Computed values

| formula | symmetry | system | functional | remark | result |
|---|---|---|---|---|---|
| ZrO2 in the tetragonal P42/nmc phase with 3.12% gallium and 3.12% tantalum substitution on the cation sublattice | - | σ = 0, single SQS configuration, Zr30GaTaO64 | r2SCAN+rVV10 | - | average transverse effective charge Z*T of Ga 3.34 e; average transverse effective charge Z*T of Zr 5.44 e; average transverse effective charge Z*T of Ta 6.32 e; average transverse effective charge Z*T of O -2.70 e |
| one Ir atom on free-standing pristine monolayer h-BN, at 6% biaxial tension | - | at the transition state for passing through | r2SCAN+rVV10 | - | d⊥ from the sheet mid-plane 0.29 angstrom; Ir Bader charge -0.15 e; μ_Ir (Hirshfeld) 0.67 μB; total magnetic moment 1 μB; d_min(Ir–B) 1.88 angstrom; d_min(Ir–N) 1.92 angstrom |
| the reaction SiCl3N(C(CH3)(NCH(CH3)2))(CH(CH3)2)* → iPr-amd* + SiCl3* on Ni/Si-terminated NiSi(111) | - | iPr-amd: N,N'-diisopropylacetamidinate | harmonic transition-state theory on r2SCAN+rVV10//rev-vdW-DF2 | the same calculation in rev-vdW-DF2 missed its lab check on barriers; a lower, chelated state may have been missed; only an estimate, as no saddle converged | 200 °C forward rate constant, log10(k/s⁻¹) 0.6; 300 °C forward rate constant, log10(k/s⁻¹) 2.8; 400 °C forward rate constant, log10(k/s⁻¹) 4.3 |
| free pair of neutral oxygen and silver atoms | - | lowest-lying state found, unrestricted orbitals | scalar-relativistic r2SCAN | - | excess of α over β electrons at an interatomic distance of 0.5 Å 1; excess of α over β electrons at an interatomic distance of 0.6 Å 1; excess of α over β electrons at an interatomic distance of 0.7 Å 1; excess of α over β electrons at an interatomic distance of 0.8 Å 1; excess of α over β electrons at an interatomic distance of 0.9 Å 1; excess of α over β electrons at an interatomic distance of 1 Å 1 |
| initially bare amorphous InGaZnO4, after adsorbing 6.0 HF per nm² | - | removal of one surface atom as InF3(g), 1.16 nm² cell | r2SCAN+rVV10 | not checked against measurements; a rebuilt layer, which a real surface needn't reach; an upper bound; one patch of a glass that a learned potential made | lowest removal energy found among the sites, with any ligands supplied by the surface 4.99 eV |
| an isolated pair of neutral Sb and Os atoms | - | lowest electronic state found, relative to the separate atoms | scalar-relativistic MP2 | not checked against measurements | interaction potential at an internuclear distance of 0.45 Å 5848.1 eV; interaction potential at an internuclear distance of 1 Å 302.8 eV |
| loss of the N(CH3)2 ligand from Al(N(CH3)2)(CH3)2* to form Al(CH3)2* and N(CH3)2* on the Al-terminated (110) surface of Al3Ta | - | - | RPBE//rev-vdW-DF2 | this method puts whole depositions too far uphill | energy change of the surface reaction, each species adsorbed on its own 0.19 eV |
| gas-phase reaction Al(N(CH3)2)Cl2 → AlCl2 + N(CH3)2 | - | - | CCSD(T)//PBE0-D3(BJ) | not checked against measurements | molar reaction enthalpy at 298 K 395.9 kJ/mol |
| SrAu2 | Imma | relaxed using the r2SCAN functional, a the shortest axis and c the longest | r2SCAN + spin-orbit coupling + Boltzmann transport with a constant relaxation time | the same calculation in r2SCAN missed its lab check on Hall coefficients for a constant mean free path | low-field Hall coefficient R0 for H ∥ a at T = 295 K -3.74 ×10⁻¹⁰ m³/C; ordinary RH at 295 K (H ∥ b, low-field limit, negative if electron-like) -0.436 ×10⁻¹⁰ m³/C; low-field ordinary RH (295 K, H ∥ c) -2.85 ×10⁻¹⁰ m³/C; orientation-averaged normal Hall coefficient at 295 K (low field, negative for n-type conduction) -2.34 ×10⁻¹⁰ m³/C |
| reaction SiOI(g) + e⁻ → SiO⁻(g) + I(g) | - | - | ωB97M-V//ωB97X-D3(BJ) | not checked against measurements | thermochemical threshold Eth(0 K) 0.35 eV |
| gaseous TiCl3(NHMe) | - | name: trichloro(methylamido)titanium | ωB97M-V//ωB97X-D3(BJ) | not checked against measurements | VIE 9.88 eV; vertical electron affinity (VEA) 1.77 eV; electron affinity E(optimized neutral) − E(optimized anion) 2.36 eV |
| Pt_Ru in RuAl(110) (Al/Ru-terminated, site depth 4.2 Å) | - | - | BEEF-vdW on rescaled rev-vdW-DF2 geometries | the same calculation in rev-vdW-DF2 missed its lab check on pure metals | substitution energy of Pt for Ru relative to bulk Pt and bulk Ru -1.20 eV |
| an isolated pair of neutral Br and W atoms | - | lowest electronic state found, classical scattering by the repulsive part of the potential, by centre-of-mass energy | scalar-relativistic CCSD(T) | not checked against measurements | diffusion cross section at 100 eV 4.93 Å²; diffusion cross section at 300 eV 3.15 Å²; diffusion cross section at 1000 eV 1.76 Å² |
| atomic O adsorbed on α-cristobalite SiO2(101) with 2.4 OSiMe3 and 2.4 OH per nm² | - | coverage 0.61 per nm² | RPBE-D3//r2SCAN+rVV10 | not checked against measurements; distant slab atoms move, so it may depend on the cell's size; one of several forms of this termination; at best metastable, as a reacted form is lower in r2SCAN+rVV10; a bond of the surface opens | adsorption energy, negative when adsorption is favourable -1.59 eV; adsorption energy using one-half the total energy of free O2 as the zero 1.31 eV |
| amorphous Al2O3 with 7.2 OH groups/nm² | - | Cl atom (in Cl2Si; bonded to Si; one of 2 alike) of reacted SiCl2 (turned into Cl2HOSi (with OH from the slab, on Al)), adsorbed at an areal density of 0.90/nm² | r2SCAN ΔSCF on r2SCAN+rVV10 geometries | its lab check passed, but had no case like this; one small patch, and a learned potential made the glass; the surface is metastable, as it has a lower form; other products may be lower | Cl 2p3/2 binding energy (referenced to the vacuum level of the adsorbate-free surface, calibrated to one measured line) 204.23 eV |
| Si(001)-(2×1) surface terminated with hydrogen except at the reaction site | - | band of the symmetric Si-H stretch of SiH3 bonded to Si (one mode per cell) at the reacting site after the step Si2H6(g) → Si2H5* + H* (at the two atoms of one dimer (bare Si and bare Si)), simulation cell of 2.4 nm² | GGA-PBEsol | the product may have lower forms | average length of the bonds undergoing the stretching vibration 1.501 angstrom |